Calculated properties

| Formula | Space group | System | Theory | Remark | Result |
|---|---|---|---|---|---|
| amorphous Al2O3 with 7.2 OH per nm² | - | reaction [CHO2]* + Mo(CO)6 → [CHO2]Mo(CO)5* + CO at a full inhibitor layer of HCOOH (bound by HCOOH + OH* → CHO2* + H2O; 4.5 per nm²), less one molecule per cell,, 1.11 nm² cell, gas at 10 Pa | transition-state theory on r²SCAN+rVV10 | not checked against measurements; an unconfirmed saddle; one patch of a glass that a learned potential made; the slab has a lower form; with estimated vibrations | log10 of the site-normalized net reaction rate in s⁻¹ at 150 °C, with competing channels neglected -8.7; log10 of the site-normalized net reaction rate in s⁻¹ at 250 °C, with competing channels neglected -7.1; log10 of the site-normalized net reaction rate in s⁻¹ at 350 °C, with competing channels neglected -6.0 |
| coincidence interface of Ir(111) with Ti-terminated TiN(111) | - | coincidence-site match of 16:13 surface cells, θ = 13.9°, TiN strain 0.8%, 0.8% | r2SCAN | not checked against measurements; an idealized interface; its electronic or magnetic state is unsure | work of separation for cleavage within the Ir, with its interfacial layer left attached 3.65 J/m² |
| tetragonal Mg1 Ru2 Sc3 | P4/mmm | J ∥ [100] on (001), single crystal, Fuchs-Sondheimer-type diffuse surfaces with p = 0 | r²SCAN + a Boltzmann size-effect model | not checked against measurements; its bulk resistivity comes from a calculation that missed its lab check | thin-film resistivity at 295 K and 5 nm thickness 17.5 μΩ-cm; thin-film resistivity at 295 K and 10 nm thickness 15.4 μΩ-cm; thin-film resistivity at 295 K and 20 nm thickness 14.0 μΩ-cm |
| Ti-doped polar orthorhombic Hf₀.₅Zr₀.₅O₂ (Pca2₁) with Ti on 6.25% of cation sites | - | zero stress, one Hf₁₅Zr₁₅Ti₂O₆₄ SQS supercell, coherent switching path through the t-phase | LDA | the same calculation in r2SCAN+rVV10 missed its lab check; real films switch at far lower fields | ideal coercive field from the steepest point of the switching energy profile, forward 12.8 MV/cm; E_c,int from the path's maximum slope, backward direction 14.2 MV/cm |
| the gas-phase ion-pair formation e⁻ + SiMe(OH) → Si(OH)⁺ + CH3⁻ + e⁻ | - | - | r²SCAN-D4//ωB97X-D3(BJ) | not checked against measurements | thermochemical reaction threshold ΔE(0 K) 9.87 eV |
| the reaction SiBr2CH3* → CH3* + SiBr2* on Si-terminated C54-TiSi2(111) | - | - | RPBE//rev-vdW-DF2 | - | activation energy from the adsorbed reactant 0.86 eV |
| perovskite-type SrTiO₃ in which lanthanum replaces 1 of the strontium atoms and aluminum replaces 1 of the titanium atoms in 8 formula units | - | one quasi-random realization, no residual stress | PBEsol | not checked against measurements | total energy relative to the perovskite end members (0.875 SrTiO₃ + 0.125 LaAlO₃) 18.9 meV per formula unit |
| Cu2O(100) with 5.6 bridging OH per nm² (a model of copper's native oxide) | - | reaction O-H* + Ru(tmm)(CO)3 → O-Ru(CO)3(tmm·H)* (Ru(tmm)(CO)3 = tricarbonyl(trimethylenemethane)ruthenium) at a full inhibitor layer of 3-hexyne (bound by hexyne + H* → C6H11*; 2.8 per nm²), 1.43 nm² cell | optB88-vdW//r²SCAN+rVV10 | not checked against measurements | saddle-point energy relative to the isolated reactants 2.38 eV; activation energy E_a referenced to the adsorbed state 3.04 eV; shift of the transition-state energy by the inhibitor, inhibited less uninhibited surface, each at its best site 2.21 eV; final-state energy with products adsorbed, relative to reactants at infinite separation 1.55 eV |
| C diffusion in bulk fcc Rh | - | - | r2SCAN | this method missed its lab check | Q_d, including any defect formation 1.61 eV |
| m-hafnium oxide | - | Li_Hf defect, total magnetic moment 2 μB for q = +1 and 1 μB for q = 0 | DD-r²SCAN | the same atoms are lower as another defect | total mass-weighted distortion ΔQ (+1/0) 2.89 amu^½ Å; peak atomic displacement for the +1/0 charge-state pair 0.42 Å |
| bimolecular surface reaction of MoCl₅ and SiH₃ adsorbates to MoCl₄ and SiH₃Cl adsorbates on the (321) face of molybdenum | - | - | rev-vdW-DF2 | this method puts whole depositions too far uphill | reaction energy relative to isolated adsorbed species, without coadsorbate interactions 0.66 eV |
| one Na atom on free-standing monolayer InSe with one Se vacancy in the upper face | - | - | r²SCAN+rVV10 | this method missed its lab check | E_ads at the most favorable site, referenced to the isolated atom, positive for binding 2.11 eV; E_TS − E_free atom for penetration through the sheet 0.19 eV; relative energy of the deepest site (zero: Na atom in its bulk) -0.98 eV; energy relative to bulk Na at the transition state for passing through 1.32 eV; energy of the lowest-energy site referenced to the adatom on the pristine sheet -0.83 eV; energy change from an adatom on the pristine sheet to the transition state for crossing the sheet 1.47 eV |
| gaseous GaMe(SiMe3) | - | name: methyl(trimethylsilyl)gallium | binary-encounter-Bethe (BEB) theory on Hartree-Fock orbitals with an ωB97M-V threshold | not checked against measurements | 8 eV total electron ionisation (EI) cross-section 0.443 Å²; 10 eV total electron ionisation (EI) cross-section 1.05 Å²; 12 eV total electron ionisation (EI) cross-section 1.83 Å²; 15 eV total electron ionisation (EI) cross-section 3.53 Å²; 20 eV total electron ionisation (EI) cross-section 7.92 Å²; 30 eV total electron ionisation (EI) cross-section 13.7 Å² |
| single gas-phase pair of neutral In and Sb atoms | - | lowest electronic state found, unrestricted calculation | scalar-relativistic MP2 | less sure, as one determinant describes the pair poorly; unlike r2SCAN's | number of excess majority-spin electrons at a distance of 0.9 Å 2 |
| gaseous Rh(HCOO)(cod) | - | cod: 1,5-cyclooctadiene | ωB97X-D3(BJ) | - | total dipole moment 2.69 D |
| In₂O₃ with an amorphous structure | - | O atom (bonded to 3 In; 3.97 Å from the defect) at interstitial H (charge -1; as a hydroxyl; nearest metals In at 2.3 Å, In at 2.6 Å, In at 2.7 Å, In at 2.8 Å and In at 3.0 Å) | r2SCAN | not checked against measurements; a learned potential made the glass; it may ionize in a larger cell; metals trap two of the electrons, and in HSE06 such forms are almost never as stable as charge +1; includes a lasting rearrangement of the glass; without the cell's charged background, about 0.2 eV higher per unit of positive charge; with the core hole its sign may differ | initial-state O 1s binding energy relative to the average for oxygen in the defect-free film -0.19 eV; initial-state contribution to the O 1s binding energy shift, referenced to the same atom with no defect present -0.21 eV |
| Si₃H₈* + I* → SiH₃SiH₂SiH₂* + HI* on Si-terminated Mo₃Si(110) | - | - | harmonic transition-state theory on optB88-vdW//rev-vdW-DF2 | the same calculation in rev-vdW-DF2 missed its lab check on barriers; an adsorbate has partly split | lg(k_rev/s⁻¹) at 300 °C, site-normalised, unit coverages 10.1 |
| amorphous InGaZnO4 of low density (5.53 g/cm³) | - | O atom (of a hydroxyl; neighbours Ga at 1.87 Å (which has 4 O), In at 2.22 Å (6 O); H at 0.980 Å; 0.98 Å from the defect) at interstitial H (charge +1; as a hydroxyl; nearest metals Ga at 2.4 Å, In at 2.7 Å, Ga at 2.8 Å, Zn at 2.9 Å and Ga at 2.9 Å), 1 eV broadening, energy scale calibrated to ZnO's measured peak | r²SCAN with a full core hole | such values missed their lab check; a learned potential made the glass | leading-edge position of the O K-edge XAS at σ_abs = 0.25 Mb 534.12 eV; O K-edge XAS intensity-weighted average energy (IWAE, 528–548 eV) 539.41 eV; O K-edge absorption peak energy (single peak) 537.8 eV |
| the reaction Al(acac)I2* → Al(acac)I* + I* on Al-terminated θ-CuAl2(001) | - | acac: acetylacetonate | harmonic transition-state theory on optB88-vdW//rev-vdW-DF2 | the same calculation in rev-vdW-DF2 missed its lab check on barriers; an adsorbate has partly split | log10(k_1/s⁻¹), forward step, T = 200 °C 11.2; log10(k_1/s⁻¹), forward step, T = 300 °C 11.4; log10(k_1/s⁻¹), forward step, T = 400 °C 11.5 |
| gas-phase reaction ZnI2 → ZnI + I | - | - | a collision-limit estimate on r²SCAN-D4//PBE0-D3(BJ) with Lindemann falloff | not checked against measurements | common logarithm of an upper bound to k in s⁻¹ at 300 °C, N₂ bath gas at 100 Pa -16.4 |
| dissociation of gaseous AlCl(NCO) into AlCl and NCO | - | - | r²SCAN-D4//ωB97X-D3(BJ) | not checked against measurements | 0 K bond dissociation energy 3.39 eV |
| clean AlN (101̄0) facet | - | reaction Si (adatom) + Al (top layer) → Si (top layer) + Al (adatom) (incorporation of an adatom), 1.23 nm² surface cell | r²SCAN+rVV10 | - | average bond length between the Si adatom and the host atoms 2.22 Å; avg. Si-host bond distance (top-layer site) 2.04 Å |
| a-InGaZnO (In:Ga:Zn = 4:1:1) | - | O atom (bonded to 3 In and 1 Ga; 3.12 Å from the defect) at an O vacancy holding one H (charge -1; as H on metal; the missing O was bonded to 3 In and 1 Zn; nearest metals Ga at 1.7 Å, In at 1.7 Å, In at 2.5 Å, In at 2.9 Å and Zn at 3.2 Å) | HSE06 on r²SCAN geometries | such values missed their lab check; a learned potential made the glass; metals trap two of the electrons, and in HSE06 such forms are almost never as stable as charge +1; the sign means little, as η is near 1 | nuclear quadrupole coupling constant C_Q of ¹⁷O 2.68 MHz |
| amorphous Si₃N₄ surface with 4.3 NH₂ nm⁻² and 4.3 NH nm⁻² | - | reaction N-H* + Ru(EtCp)2 → N-Ru(EtCp)* + EtCpH (Ru(EtCp)2 = bis(ethylcyclopentadienyl)ruthenium) at a full inhibitor layer of benzotriazole (bound by benzotriazole + NH2* → C6H4N3* + NH3; 3.4 per nm²), less one molecule per cell,, surface cell area 1.16 nm², p = 10 Pa | transition-state theory on optB88-vdW//r²SCAN+rVV10 | not checked against measurements; its edge-sharing tetrahedra may be unusually reactive; one patch of a glass that a learned potential made; the slab has a lower form; with estimated vibrations | log10 of the site-normalized net reaction rate in s⁻¹ at 150 °C, with competing channels neglected -19.6; log10 of the site-normalized net reaction rate in s⁻¹ at 250 °C, with competing channels neglected -15.3; log10 of the site-normalized net reaction rate in s⁻¹ at 350 °C, with competing channels neglected -13.1 |
| V_O at the 180° domain wall parallel to (100) in the polar orthorhombic Pca2₁ phase of ZrO₂ | - | 3-coordinate O site, defect at (0.25, 0.75, 0.25) of the nonpolar prototype cell, charge state +2, one per 51 Å² of a wall that preserves the tetragonal pattern and polar-layer registry | LDA on r²SCAN+rVV10 geometries | not checked against measurements; the defect changes its form as the wall passes; a layer can be half reversed, so the wall's places are only nominal; the wall slides freely from some places; the fixed cell favours places midway through a step; uncorrected for its images' field, which can attract the wall | trapping energy of the defect at the domain wall, positive if attractive 0.566 eV |
| alpha-quartz silica | P3₂21 | interstitial Hf (Hfᵢ) diffusion, path: the lowest for long-range travel along one line, charge +4 | PBEsol | depends on the cell's size; a rival form or path lies close; not checked against measurements | activation volume for migration (positive when the barrier increases with pressure) 8.6 Å³; biaxial strain sensitivity of the activation energy for migration, (001) plane, tension positive -123 meV/%; (∂E_m/∂ε)_min over orientations, uniaxial stress along [100], tension positive -69 meV/%; largest (most positive) strain coefficient of the migration energy among orientations, under uniaxial tension along [100] -39 meV/% |
| reaction BeO(g) → Be(g) + O(g) | - | - | ωB97M-V//ωB97X-D3(BJ) | not checked against measurements | 0 K bond dissociation energy 4.47 eV |
| the first transition state in the aqueous cleavage of the Si-N bond of Si(NHSiH3)2F-NHSiH3 (a cluster model of silicon nitride) by F⁻ with NH4⁺ | - | 3 further explicit waters, etchant at 1 mol/L, its parts already together, associative path; at this point: Si-F forms | B3LYP-D4/C-PCM | - | Si-N bond distance (bond to the leaving group) 1.708 Å; magnitude of the imaginary vibrational frequency 76 cm⁻¹; incipient Si–F bond length 2.641 Å; angle between the forming bond and the leaving-group bond 80 deg |
| wz-AlN:Mg,Hf with 8.33% Mg and 8.33% Hf as percentages of all cation sites | - | film orientation (0001), +1% biaxial strain, Al₄₀Mg₄Hf₄N₄₈ simulation cell, one quasi-random structure | r²SCAN+rVV10 | this method missed its lab check | k_t² 14.6 % |
| gas-phase electron-impact dissociative ionization RuBr + e⁻ → Br⁺ + Ru + 2e⁻ | - | - | B2GP-PLYP-D3(BJ)//ωB97X-D3(BJ) | not checked against measurements; an atom's spin-orbit lowering may be too small | thermochemical reaction threshold ΔE(0 K) 14.91 eV |
| HfO₂:(Gd,Ta) in the polar Pca2₁ phase, on 12.5% and 12.5% of cation sites respectively | - | zero stress, single Hf₂₄Gd₄Ta₄O₆₄ SQS, single domain, axis 1 ∥ long axis, axis 3 ∥ P (fluorite reference) | PBEsol | not checked against measurements | elastic constant C44 84 GPa; elastic constant C55 82 GPa; elastic constant C66 122 GPa |
| splitting of adsorbed Ta(NH₂)Br₅ into adsorbed Ta(NH)Br₅ and one hydrogen adatom on the nitrogen-terminated (101̄1) plane of epsilon-phase TaN | - | - | rev-vdW-DF2 | this method missed its lab check; a lower path, on which other bonds change too, may exist; the barrier may be far too high, as the path may not begin at the reactant's lowest pose | activation energy from the adsorbed reactant 0.70 eV |